Calculated properties

MACE-MPA-0 (machine-learned potential) predicts that CuGaOTe [#156] (external pressure of 3 GPa) has a V/N of 18.4 A^3/atom.
r²SCAN predicts that In₂GaSb₂As [#44] has a V/N of 30.7 A^3/atom.
PET-OMat-S (machine-learned potential) gives Cr4AlSnC2 [P-6m2] (-1.2% biaxial strain in the (0001) plane) a V/N of 11.9 A^3/atom.
PBE predicts that α-Rh₂O₃ ((0001) plane strained biaxially by +0.8%) has a V/N of 10.9 A^3/atom.